With BLYP, we obtain for rhombohedral SrCaC₂O₆ [R-3] (remark: doubtful: the cell and its end members may not have kept one structure) a ΔH_mix relative to CaCO₃ (R-3c) and SrCO₃ (R-3c) of -2.584 meV/atom.